First-principles data

- AuInNi$_4$ (space group No. 187): GGA-PBEsol density 11.53 g/cc, mean NN distance 2.455 angstrom, a-axis lattice constant 4.243 angstrom, unit-cell parameter c 5.050 angstrom, average distance from the Au site to its 11 nearest neighbors 2.623 angstrom
- CsLiTeSe (space group P3m1): HSE06 density 3.891 g/cc, mean NN distance 2.920 angstrom, a-axis lattice constant 4.838 angstrom, unit-cell parameter c 7.294 angstrom, average distance from the Li site to its 6 nearest neighbors 3.071 angstrom